First-principles data

formula & space group & case & functional & remark & DOS within ~0.4 eV of E$_{F}$ [states/eV per atom] \\
\hline
hexagonal ordered Ta$_{0.5}$Nb$_{0.5}$C & No. 187 & Mo$_\text{Nb}$ defect, on 1 of 9 sublattice sites & r2SCAN+SOC & - & 0.659 \\
hexagonal TaMoS$_{4}$ & No. 187 & neutral V$_\text{Ta}$ defect, periodic cell with 24 atoms & PBE+D3(BJ) & - & 0.285 \\
trigonal Sn$_{2}$Si$_{3}$C$_{4}$Ge & No. 156 & P$_\text{C}$ defect (next to 3 Si and 1 Sn), on 1 of 16 sublattice sites & r2SCAN & - & 0.093 \\
orthorhombic ordered Hf$_{0.5}$Ti$_{0.5}$Si$_{2}$ & No. 38 & neutral Si$_\text{Ti}$ defect, periodic cell with 30 atoms & PBE & - & 0.268 \\
hexagonal TaV$_{2}$N$_{3}$ & No. 187 & - & LDA & - & 0.178 \\
NbMo3S8 & Pmm2 & neutral S vacancy (site 4 of 4), 24-atom cell & PBE & - & 0.342 \\
orthorhombic Mo$_{3}$GeSi$_{5}$ & No. 42 & neutral V$_\text{Mo}$ defect (next to 1 Ge and 9 Si), periodic cell with 27 atoms & r2SCAN+SOC & doubtful: the average over energy may be far from the value at the Fermi level itself, and can even change the other way & 0.139 \\
orthorhombic Li$_{7}$Sn$_{2}$ & No. 65 & In$_\text{Sn}$ defect (next to 14 Li), on 1 of 8 sublattice sites & PBE+rVV10L & - & 0.211 \\
tetragonal NiZnAl$_{4}$ & No. 97 & Cu$_\text{Ni}$ defect, on 1 of 4 sublattice sites & PBEsol & - & 0.354 \\
S phase (MgCuAl$_{2}$) & - & Co$_\text{Cu}$ defect, on 1 of 8 sublattice sites & PBEsol & - & 0.315 \\
hexagonal Ta$_{2}$W$_{3}$N$_{5}$ & No. 187 & Hf$_\text{W}$ defect (site 2 of 2), on 1 of 12 sublattice sites & PBE & - & 0.365 \\
cubic TaV$_{4}$Cr & No. 216 & - & PBEsol & - & 0.744 \\